{"formula": "Nb6MoRh", "sg": "I4/mmm", "xc": "r²SCAN", "width of hyperbolic range [eV]": 0.00, "mean interband ε2 from 800 to 2500 nm": 58}
{"formula": "CaPdGa2Al", "sg": "Imm2", "xc": "r²SCAN", "width of hyperbolic range [eV]": 0.00, "mean interband ε2 from 800 to 2500 nm": 26}
{"formula": "Li2Mg3Pt2Ga", "sg": "P-4m2", "xc": "r²SCAN", "width of hyperbolic range [eV]": 0.00, "mean interband ε2 from 800 to 2500 nm": 39}
{"formula": "Ba2AuZnGe2", "sg": "P-6m2", "xc": "r²SCAN", "width of hyperbolic range [eV]": 0.19, "mean interband ε2 from 800 to 2500 nm": 16}
{"formula": "Ca3PtAl3", "sg": "C2/m", "xc": "r²SCAN", "width of hyperbolic range [eV]": 0.00, "mean interband ε2 from 800 to 2500 nm": 31}
{"formula": "Sr2Au3", "sg": "Cmcm", "xc": "r²SCAN", "width of hyperbolic range [eV]": 0.00, "mean interband ε2 from 800 to 2500 nm": 18}
{"formula": "Sr2Mo2N5", "sg": "Pmm2", "xc": "r²SCAN", "width of hyperbolic range [eV]": 0.18, "mean interband ε2 from 800 to 2500 nm": 2.7}
{"formula": "BaZn4Ga2", "sg": "Cmmm", "xc": "r²SCAN", "width of hyperbolic range [eV]": 0.00, "mean interband ε2 from 800 to 2500 nm": 31}
{"formula": "V2Mo3", "sg": "R-3m", "xc": "r²SCAN", "width of hyperbolic range [eV]": 0.00, "mean interband ε2 from 800 to 2500 nm": 50}
{"formula": "Sr2Ag4AuGa3", "sg": "P-4m2", "xc": "r²SCAN", "width of hyperbolic range [eV]": 0.00, "mean interband ε2 from 800 to 2500 nm": 40}
{"formula": "CaZrB4", "sg": "P6/mmm", "xc": "r²SCAN", "width of hyperbolic range [eV]": 0.00, "mean interband ε2 from 800 to 2500 nm": 9.4}
{"formula": "MgInGe", "sg": "P-62m", "xc": "r²SCAN", "width of hyperbolic range [eV]": 0.00, "mean interband ε2 from 800 to 2500 nm": 43}
{"formula": "Sr2Ag3AuSn4", "sg": "P-4m2", "xc": "r²SCAN", "width of hyperbolic range [eV]": 0.00, "mean interband ε2 from 800 to 2500 nm": 28}
{"formula": "Ca2Mg3Au2Al", "sg": "Cm", "xc": "r²SCAN", "width of hyperbolic range [eV]": 0.00, "mean interband ε2 from 800 to 2500 nm": 39}
{"formula": "BaIr2In3", "sg": "Cmcm", "xc": "r²SCAN", "width of hyperbolic range [eV]": 0.00, "mean interband ε2 from 800 to 2500 nm": 38}
{"formula": "LaRh3Bi", "sg": "Imma", "xc": "r²SCAN", "width of hyperbolic range [eV]": 0.00, "mean interband ε2 from 800 to 2500 nm": 46}